Simulation summary

formula; space group; functional; result; experiment
orthorhombic C4 Cu1 N3; Ima2, orthorhombic; r²SCAN; "density 2.24 g/cm³; energy above competing phases 432 meV/atom; cohesive energy 5.66 eV/atom"; -
Ba2Rh3Pt; R-3m; r2SCAN+rVV10; "density 10.72 g/cm³; energy above competing phases -8 meV/atom; cohesive energy 5.05 eV/atom; states at Fermi level 0.78 per eV per atom"; -
URuB4; Cmmm; r²SCAN; "density 10.37 g/cm³; energy above competing phases -49 meV/atom; cohesive energy 6.67 eV/atom; states at Fermi level 0.51 per eV per atom"; -
tetragonal anhydrous lithium hydroxide; P4/nmm, tetragonal; r2SCAN+D4; "density 1.54 g/cm³; energy above competing phases 5 meV/atom"; density = 1.45 g/cm³ (298 K)
tetragonal La1 O1 P1 Tc1; P4/nmm, tetragonal; r²SCAN; "density 6.61 g/cm³; energy above competing phases -46 meV/atom; cohesive energy 6.22 eV/atom; states at Fermi level 0.48 per eV per atom"; -
orthorhombic Hg1 Na1 O4 V1; Cmcm, orthorhombic; r2SCAN+rVV10; "density 5.82 g/cm³; cohesive energy 4.52 eV/atom"; -
rhombohedral Pt4 Y3; R3̄, rhombohedral; r²SCAN; "density 12.12 g/cm³; energy above competing phases -3 meV/atom; cohesive energy 6.31 eV/atom; states at Fermi level 0.35 per eV per atom"; -
SmCrO3; Pnma; r²SCAN; "density 7.36 g/cm³; energy above competing phases -98 meV/atom"; density = 7.352 g/cm³ (perovskite, from unit-cell volume)
rhombohedral Ca3 N1; R3̄, rhombohedral; r²SCAN; "density 2.02 g/cm³; energy above competing phases 20 meV/atom; cohesive energy 3.41 eV/atom; states at Fermi level 0.33 per eV per atom"; -
alpha-SnO; P4/nmm; vdW-DF-cx; "density 6.50 g/cm³; energy above competing phases -31 meV/atom; states at Fermi level 0.03 per eV per atom"; density = 6.5 g/cm³
Li2GeO3; Cmc21; r2SCAN+rVV10; "density 3.57 g/cm³; energy above competing phases 25 meV/atom; cohesive energy 4.80 eV/atom"; density = 3.5 g/cm³ (single crystal, 293 K, ultrasonic velocity)
tetragonal As1 Cd1 In4 Rb2; P4mm, tetragonal; GGA-PBEsol; "density 5.63 g/cm³; states at Fermi level 0.27 per eV per atom"; -
hexagonal Ac2 I1 Os2; P6̄m2, hexagonal; r2SCAN+rVV10; "density 10.34 g/cm³; energy above competing phases -68 meV/atom; cohesive energy 5.89 eV/atom; states at Fermi level 0.85 per eV per atom"; -
monoclinic tellurium(II) iodide; C2/m, monoclinic; r2SCAN+rVV10; "density 5.38 g/cm³; energy above competing phases 75 meV/atom; cohesive energy 1.84 eV/atom"; -
tetragonal Os1 Si1 Th1; P4/nmm, tetragonal; r²SCAN; "density 11.98 g/cm³; cohesive energy 6.98 eV/atom; states at Fermi level 0.384 per eV per atom"; -
monoclinic K1 Mo1 N1 O2; Cm, monoclinic; r²SCAN; "density 4.09 g/cm³; cohesive energy 5.01 eV/atom"; -
B2 TiRu; Pm-3m; r²SCAN; "density 8.58 g/cm³; cohesive energy 6.33 eV/atom; states at Fermi level 0.226 per eV per atom"; -
CsOCN; P4mm; r²SCAN; "density 3.24 g/cm³; energy above competing phases 26 meV/atom; cohesive energy 5.06 eV/atom"; -
trigonal B1 Cd3 H4 K2; P3, trigonal; r2SCAN+rVV10; "density 3.36 g/cm³; energy above competing phases 54 meV/atom; cohesive energy 2.41 eV/atom; states at Fermi level 0.12 per eV per atom"; -
rock salt titanium(IV) carbide; Fm3̄m, cubic; r²SCAN; "density 4.91 g/cm³; energy above competing phases -48 meV/atom; cohesive energy 7.13 eV/atom; states at Fermi level 0.12 per eV per atom"; density = 4.93 g/cm³ (fcc), cohesive energy = 7.1 eV per atom (cubic, atomization energy from thermochemical data at 298 K)
orthorhombic Cl4 Li2 Mg1; Pmn2₁, orthorhombic; GGA-PBEsol; density 1.80 g/cm³; -
hexagonal Ir1 Si1 Th1; P6₃/mmc, hexagonal; r²SCAN; "density 12.02 g/cm³; energy above competing phases 25 meV/atom; cohesive energy 6.99 eV/atom; states at Fermi level 0.88 per eV per atom"; -
BaMg2RhH8; R-3m; r2SCAN+rVV10; "density 3.88 g/cm³; energy above competing phases 38 meV/atom; cohesive energy 2.96 eV/atom; states at Fermi level 0.16 per eV per atom"; -
Li2SnGeS4; I-42m; r²SCAN; "density 3.39 g/cm³; energy above competing phases 37 meV/atom; cohesive energy 3.62 eV/atom"; -
hexagonal Cu1 N1 Nb2; P6₃/mmc, hexagonal; GGA-PBE; "density 7.88 g/cm³; energy above competing phases 253 meV/atom; cohesive energy 6.14 eV/atom; states at Fermi level 0.51 per eV per atom"; -
orthorhombic Ba4 Hg1; Immm, orthorhombic; r2SCAN+rVV10; "density 4.79 g/cm³; cohesive energy 2.16 eV/atom; states at Fermi level 1.043 per eV per atom"; -
half-Heusler NbRuSb; -; r²SCAN; "density 8.96 g/cm³; cohesive energy 5.62 eV/atom"; -
rhombohedral Cd1 Se2 Zn1; R3m, rhombohedral; r2SCAN+rVV10; "density 5.51 g/cm³; energy above competing phases 27 meV/atom; cohesive energy 2.85 eV/atom"; -
TaNbSn; I4/mmm; r²SCAN; "density 10.92 g/cm³; energy above competing phases 94 meV/atom; cohesive energy 5.89 eV/atom; states at Fermi level 0.49 per eV per atom"; -
hexagonal Bi2 Pt1 Zr6; P6̄2m, hexagonal; r²SCAN; "density 9.40 g/cm³; energy above competing phases -55 meV/atom; cohesive energy 5.54 eV/atom; states at Fermi level 0.63 per eV per atom"; -
tetragonal Al2 Ir1 Mn1; P4/mmm, tetragonal; r²SCAN; "density 9.21 g/cm³; energy above competing phases 91 meV/atom; cohesive energy 5.04 eV/atom; states at Fermi level 0.34 per eV per atom"; -
LiCrO2; Fd-3m; r2SCAN+U; "density 4.34 g/cm³; energy above competing phases -138 meV/atom"; -